Compound	Case	Theory	Remark	Result
pristine ($\bar{1}$11) facet of m-ZrO$_2$	C atom (bonded to 2 C and F, and to Zr of the surface) of intact adsorbed hexafluorobutadiene, surface concentration Γ = 0.75 nm⁻²	r2SCAN+rVV10	at best metastable, as a reacted form is lower	shortest bond length C-C 1.43 Å; longest bond length C-C 1.52 Å; bond length C-F 1.49 Å; bond length C-Zr (to the surface) 2.46 Å; height above the adsorbate-free surface's top heavy atom 0.9 Å
clean (111) surface of rhodium	C atom (bonded to H, 2 C and Ru, and to Rh of the surface) of intact adsorbed Ru(EtCp)2, surface concentration Γ = 1.01 nm⁻²	r2SCAN+rVV10	partly dissociated, with a bond stretched by over 18%	shortest bond length C-C 1.48 Å; longest bond length C-C 1.49 Å; bond length C-Rh (to the surface) 2.07 Å; height above the adsorbate-free surface's top heavy atom 2.1 Å